First-principles data

We ran DFT (PBEsol) on the band of the bend of CH bonded to two C and Hf (mixed with the Si-O stretch of OH bonded to Si; the 5th highest in wavenumber of 6 such; 5 modes per cell) at the reacting site after the step O-H* + HfCp2Cl2 → O-Hf(C5H5)2Cl* + HCl on α-cristobalite SiO2(101) with a single-silanol density of 4.9 nm⁻² (1.6 nm² surface cell) (remark: not checked against measurements; the product may have lower forms; rough, from few k-points) and found that its in-plane IR intensity per cell (x + y) is 110 km/mol.